First-principles data

| Crystal | Symmetry | System | Functional | Remark | Result |
|---|---|---|---|---|---|
| Si-site vacancy close to the SiO2/Si0.25Ge0.75(001) interface with relaxed Si0.25Ge0.75 | - | 8.0 Å into the Si0.25Ge0.75 from interface 1, at a site bonded to 3 Ge + 1 Si, Fermi level at the VBM of Si0.25Ge0.75, against Si | DFT (r2SCAN) | one site in one model; includes a wider rearrangement of the stack; not checked against measurements | formation energy (charge -4) 4.84 eV |
| aqueous oxidation of the Si-Si bond of Si(SiH3)2(OH)-SiH3 (a silicon cluster model) by H2O2 with H3O⁺ | - | 3 further explicit waters, etchant at 1 mol/L, its parts already together, an alternative to the lowest path found, multistep oxidation | r²SCAN-D4/SMD//B3LYP-D4 | this method missed its lab check | Gibbs energy barrier at 25 °C (largest rise from the reactants or any minimum reached first) 107.2 kJ/mol |
| amorphous Ga-Zn mixed oxide with a molar Ga-to-Zn ratio of 1:2 | - | O atom (bonded to 1 Ga and 2 Zn at 1.80 to 1.97 Å), defect-free, quenched sample 6 | r²SCAN with semicore states | such values missed their lab check; a learned potential made the glass | quadrupole coupling C_Q of ¹⁷O 4.84 MHz |
| otherwise clean GaN(10-10), strained by −1.5% in its plane | - | reaction NH3(g) + CH3* → NH2* + CH4(g) (exchange with a surface group; the molecule's H atom bonds to the surface group's C atom, and the rest of the molecule stays on the surface) at a surface Ga atom, a neighbouring N bears H, 1.28 nm² cell | HSE06-D3(BJ)//r²SCAN+rVV10 | not checked against measurements; a higher saddle may lie on the way; the barrier may be largely the molecule's release from another site; the saddle covers only a later part of the step | activation barrier (from the adsorbed state) 1.56 eV; transition-state energy (relative to the separated reactants) -0.15 eV |
| Ru(0001), with a quarter layer of O in hcp hollows (2×2) | - | band of the Hf-Cl stretch of Cl bonded to Hf (one mode per cell) at the reacting site after the step HfCl4 → HfCl3* + Cl*, 1.0 nm² cell | DFT (PBEsol) | such values missed their lab check in r2SCAN+rVV10; the product may have lower forms | harmonic wavenumber 357 cm-1 |
| ruthenium interstitial in amorphous WO3 | - | Fermi level at mid-gap | HSE06 on r²SCAN geometries | not checked against measurements; a learned potential made the glass | most stable charge state 3 e |
| monoclinic zirconia | - | Ru(Zr), charge -1, spin 1/2, about C1 symmetry, nucleus: Zr with 7 O at 2.05 to 2.29 Å, 3.33 Å from the atom with the most spin | hybrid DFT (HSE06) | hardly checked against measurements for such a metal; the isotropic part lacks core polarization | axial ⁹¹Zr hyperfine coupling b (A∥ = a + 2b) -0.70 MHz |
| divanadium nitride | #162 | F at a vacancy trap on the V sublattice, F next to 3 V and 1 N, including the vacancy's formation, F taken from HF with release of H2, removed V referred to the pure element | PBEsol on rescaled r²SCAN geometries | not checked against measurements | solution energy (without zero-point energy) 3.57 eV; solution energy (with zero-point energy from r2SCAN) 3.51 eV |